Computed values

Task: estimate the optB86b-vdW result for Pt2Co3Ni3 in C2/m (remark: doubtful: it includes the strain energy of another functional's geometry).
Answer: E_mix (ref. PtNi3 and PtCo3, both Cmmm) 1.29 meV/atom